Calculated properties

Task: estimate the r²SCAN+D3(BJ) result for a sheet of CuC3NH4I [P-1] (1 layer).
Answer: E_f -0.14 eV/atom

Q: What does DFT (PBEsol) give for Fe5Pt [R-3m] (remark: not the ground state)?
A: The E_f is 0.59 eV/atom.

Q: What does r²SCAN+rVV10 give for Ni3Al2 [Fdd2, #43]?
A: The E_f is -0.51 eV/atom.

Q: What does N12 give for Pt2Cu [Pnma, #62] (remark: doubtful: it includes the strain energy of another functional's geometry)?
A: The E_f is -0.12 eV/atom.

Q: What does r²SCAN+rVV10 give for Zr4N4AtI3 [Fmm2, #42] (remark: doubtful: it includes the strain energy of another functional's geometry)?
A: The E_f is -1.79 eV/atom.

Q: What does r²SCAN+SOC give for Mo3IrPt2 [P2/m, #10] (remark: doubtful: it includes the strain energy of another functional's geometry)?
A: The E_f is -0.36 eV/atom.

Q: What does PET-OMat-S (machine-learned potential) give for SrCaPd2Ga4Si2 [C2, #5]?
A: The E_f is -0.55 eV/atom.

Q: What does r²SCAN+D3(BJ) give for MgGa2GeO6 [C2/c]?
A: The E_f is -2.13 eV/atom.